| crystal | space group | system | functional | remark | result |
|---|---|---|---|---|---|
| rhombohedral Ti₂ZrMoC₄(112̄0) | R3m | film 4.7 angstroms in thickness | r2SCAN | - | mean nearest-neighbour distance 2.103 Å; slab thickness between the outermost nuclei 3.198 Å; min. internuclear distance 2.016 Å |
| tetragonal CaZnPtGe₂(100) | I4̄m2 | film 6.2 angstroms in thickness | PBEsol | - | surface energy per unit area 1.06 J m⁻² |
| monoclinic La₃Pd₄Ge₄ | C2/m | As substituting for Ge (5-fold site), 1 out of 12 | rev-vdW-DF2 | doubtful: it includes the strain energy of another functional's geometry | ΔE_sub -0.34 eV |
| orthorhombic ScFe₂SiC | Cmcm | - | vdW-DF3-opt1 | - | mean atomic volume 11.9 Å³ per atom |
| Zr8Se3S | Imm2 | - | r2SCAN | - | calculated density 6.408 g/cc; mean nearest-neighbour distance 2.734 Å; lattice parameter a 3.493 Å; unit-cell parameter b 24.45 Å; unit-cell parameter c 6.060 Å; mean interatomic distance between sulfur and its 6 nearest neighbouring atoms 2.696 Å |
| MgY2F8 | C2/m | - | r2SCAN | - | mean atomic volume 12.9 Å³ per atom |
| Na2TiGeO5 | P4/nmm | neutral Ti vacancy, 36-atom cell, from the pure elements | PBEsol | - | E_f 16.06 eV |
| Mg2CdZnO4 | Cm | (010) surface, 8.3 Å film | optPBE-vdW | doubtful: it includes the strain energy of another functional's geometry | surface energy per unit area 1.19 J m⁻² |
| orthorhombic SrMgGe₃(001) | Cmcm | film 6.1 angstroms in thickness | HSEsol | doubtful: it includes the strain energy of another functional's geometry | surface energy per unit area 0.77 J m⁻² |
| YZn2Ga2 | I4/mmm | - | r2SCAN+D3(BJ)-ATM | - | mean atomic volume 17.7 Å³ per atom |
| hexagonal V₄InAlC₂(112̄0) | P6̄m2 | film 4.4 angstroms in thickness | r2SCAN | - | surface energy per unit area 2.42 J m⁻² |
| triclinic LaCu₂Zn₁₀ | P1̄ | - | BEEF-vdW | - | average DOS within approximately ±0.4 eV of the Fermi level 0.345 states/eV per atom |